First-principles data

Compound	Symmetry	Case	Theory	⟨d(S–C)⟩ over 2 C neighbors of the defect S [Å]	net integrated spin magnetization [μB]
C	Fd-3m	S on C's site next to S on C's site, charge -1, Cs symmetry	r²SCAN	1.651	1